First-principles data

crystal  space group  system  functional  remark  result
Pt3NiS4  #65  -  r2SCAN  -  magnetization M 0.0 μB per atom
LuNiAl4  Cmcm  -  r2SCAN  -  mass density 5.73 g/cm³; E_hull (compound itself excluded from the hull) 8 meV per atom; cohesive energy (E_coh) 4.44 eV per atom; DOS(EF) 0.30 per eV per atom
CdInAsS  R3m  -  r2SCAN+rVV10  -  magnetization M 0.0 μB per atom
Ba2Ge3AsF2  P4mm  wavelength: 633, thickness: 10  PBEsol  -  minimum plasma energy over polarizations 0.82 eV; reflectance (633 nm) 38 %; quasi-static Q_LSPR (−ε1/ε2) at 633 nm 0.00; perceptual lightness L* 68; a* (+ red, − green) 1; colour coordinate b* 4
BaHSeI  #186  -  r2SCAN+rVV10  without LO-TO splitting  highest-frequency Γ mode without LO–TO splitting 2419 1/cm
W2KO6  #225  -  PBEsol, at 300 K with vibrations  -  vibrationally corrected PBEsol equilibrium volume at 300 K 12.84 Å3/atom
PbBi2S4  Imma  -  r2SCAN+rVV10  -  formation enthalpy -0.5 eV per atom
V2PdO6  #2  -  r2SCAN  -  magnetization M 0.0 μB per atom